Computed values

formula & space group & functional & interband ε_2 averaged over 800–2500 nm \\
\hline
Sc2Ni4Zn5 & Fmmm & r2SCAN & 36 \\
Ta-Al compound TaAl₅ & P6₃22 & r2SCAN & 36 \\
NbSiTe & P4/nmm & r2SCAN+rVV10 & 12 \\
Ba-Pd-Sn compound Ba₃Pd₉Sn₂ & Immm & r2SCAN & 31 \\
Ca-In-Sn compound Ca₃In₂Sn₃ & Cmcm & r2SCAN & 31 \\
PaOsSn & P-62m & r2SCAN & 25 \\
Zr₃NiIr₂InGa₂ & Amm2 & r2SCAN & 27 \\
Y₃Ni₇As₄ (yttrium nickel arsenide) & C2/m & r2SCAN & 26 \\
La₂Pd₂Ge (lanthanum palladium germanide) & C2/c & r2SCAN & 36 \\
Ca₃Au₂Si₃ (calcium gold silicide) & Cmcm & r2SCAN & 17 \\
Hf-Zr-In compound Hf₅ZrIn₆ & Immm & r2SCAN & 17 \\
Sc₈GeP₃Te₄ & R3̄m & r2SCAN & 4.2 \\